crystal	space group	system	functional	remark	result
orthorhombic VSbO5	Amm2, No. 38	+6.75% shear, axes [001] and [010]	DFT (PBE)	-	energy relative to the unstrained cell 0.600 meV/atom; shear stress 0.488 GPa
KAsO2	Pbcm	+2% biaxial strain in the (100) plane, other dimensions held	DFT (PBEsol)	-	energy relative to the unstrained cell 3.488 meV/atom; mean in-plane stress, positive in tension 1.719 GPa
monoclinic WNb2VO8	Pm, No. 6	+3% axial strain along [100] at fixed cross-section	PET-OMat-S (machine-learned potential)	doubtful: it relaxed to a cell whose proportions differ from the given one's by over 8%	energy relative to the unstrained cell 7.586 meV/atom; uniaxial stress, positive in tension 6.530 GPa
rhombohedral In2AlGaO6	R3, No. 146	(0001) in-plane biaxial strain of -2%	PET-MAD-S 1.6 (machine-learned potential)	-	energy relative to the unstrained cell 12.52 meV/atom; mean in-plane stress, positive in tension -9.706 GPa
rhombohedral GeSb2Se4	R-3m, No. 166	+3.38% shear, axes [11-20] and [0001]	DFT-LDA	-	energy relative to the unstrained cell 3.693 meV/atom; shear stress 1.457 GPa
monoclinic OsFeSb3As	Pm, No. 6	uniaxial [010] strain of -1.5%	SevenNet-l3i5 (machine-learned potential)	-	energy relative to the unstrained cell 1.190 meV/atom; uniaxial stress, positive in tension -1.339 GPa
tetragonal InAlP2	P-4m2, No. 115	uniaxial [001] strain of +0.5%	DFT (PBEsol)	-	energy relative to the unstrained cell 0.116 meV/atom; uniaxial stress, positive in tension 0.336 GPa
monoclinic SnGeSi2O8	Pm, No. 6	(001) in-plane biaxial strain of -2%	rigid-ion Morse (force field)	-	energy relative to the unstrained cell 11.08 meV/atom; mean in-plane stress, positive in tension -9.527 GPa
InGa2N3	P3m1	+2.25% shear strain between [11-20] and [0001]	PET-OMat-S (machine-learned potential)	-	energy relative to the unstrained cell 1.389 meV/atom; shear stress 1.496 GPa
CaBaHfZrO6	Pm	+3% uniaxial strain along [100], other dimensions held	DFT (r2SCAN)	-	energy relative to the unstrained cell 7.720 meV/atom; uniaxial stress, positive in tension 5.720 GPa
LaPbAlNbO6	F-43m	-1.5% biaxial strain in the (001) plane	PET-MAD-S 1.6 (machine-learned potential)	-	energy relative to the unstrained cell 5.576 meV/atom; mean in-plane stress, positive in tension -5.201 GPa
rock-salt NaF	Fm-3m	+0.75% biaxial strain in the (111) plane	DFT (PBEsol)	-	energy relative to the unstrained cell 0.401 meV/atom; mean in-plane stress, positive in tension 0.682 GPa
tetragonal SrFeO2	P4/mmm, No. 123	(001) in-plane biaxial strain of +1.6%	PET-OMat-S (machine-learned potential)	-	energy relative to the unstrained cell 6.742 meV/atom; mean in-plane stress, positive in tension 4.659 GPa
tetragonal NbZrO4	P-4m2, No. 115	(001) in-plane biaxial strain of +2.4%	BLYP	-	energy relative to the unstrained cell 20.42 meV/atom; mean in-plane stress, positive in tension 11.40 GPa
Pb2ZrSnO6	Amm2	-0.75% biaxial strain in the (100) plane	PET-OMAD-S (machine-learned potential)	-	energy relative to the unstrained cell 1.411 meV/atom; mean in-plane stress, positive in tension -2.172 GPa
AgCuAl3	P3m1	-1.6% biaxial strain in the (0001) plane	PET-OMat-S (machine-learned potential)	-	energy relative to the unstrained cell 4.398 meV/atom; mean in-plane stress, positive in tension -2.695 GPa
monoclinic Ga4PAs3	Pc, No. 7	(010) in-plane biaxial strain of +1%	GFN1-xTB (tight binding)	-	energy relative to the unstrained cell 1.707 meV/atom; mean in-plane stress, positive in tension 1.156 GPa
rhombohedral Sn2Si3CGe4	R3m, No. 160	(0001) in-plane biaxial strain of +3%	PET-OMAD-S (machine-learned potential)	-	energy relative to the unstrained cell 17.48 meV/atom; mean in-plane stress, positive in tension 4.192 GPa
tetragonal Ti2PdZn	P4/mmm, No. 123	(001) in-plane biaxial strain of -3%	PET-OMAD-S (machine-learned potential)	-	energy relative to the unstrained cell 3.199 meV/atom; mean in-plane stress, positive in tension -0.919 GPa
tetragonal Hg5Se4Te	I-4m2, No. 119	-3% axial strain along [001] at fixed cross-section	Stillinger-Weber (force field)	-	energy relative to the unstrained cell 5.599 meV/atom; uniaxial stress, positive in tension -2.086 GPa
tetragonal K3ZnH5	I4/mcm, No. 140	(100) in-plane biaxial strain of +1.5%	PET-OMat-S (machine-learned potential)	-	energy relative to the unstrained cell 0.827 meV/atom; mean in-plane stress, positive in tension 0.487 GPa
C14 Laves phase TiFe2	P63/mmc	+2% biaxial strain in the (11-20) plane, other dimensions held	MACE-MPA-0 (machine-learned potential)	-	energy relative to the unstrained cell 11.00 meV/atom; mean in-plane stress, positive in tension 6.760 GPa
GaAlO3	R-3	+1.5% biaxial strain in the (0001) plane, other dimensions held	MACE-MPA-0 (machine-learned potential)	-	energy relative to the unstrained cell 7.165 meV/atom; mean in-plane stress, positive in tension 7.928 GPa
willemite-II Si3N4	I-43d	+2% uniaxial strain along [001]	SevenNet-0 (machine-learned potential)	-	energy relative to the unstrained cell 2.791 meV/atom; uniaxial stress, positive in tension 4.634 GPa